Computed values

Mo thermal ALD process MoCl4/NH3/H2 on Mo(110), doses: 10 Pa for 2 s then 100 Pa for 10 s then 100 Pa for 10 s, with 5 s purges
functional: a mean-field microkinetic model on r²SCAN+rVV10//rev-vdW-DF2 (worse than guessing on published processes)
remark: this model missed its lab check; no growth of Mo, with solid MoN favoured; that may be false, as this functional puts deposition too far uphill; the outcome rests on a by-product's vapour pressure, which is very unsure
net Mo loading per cycle at T = 400 °C: 0.058 atoms/nm²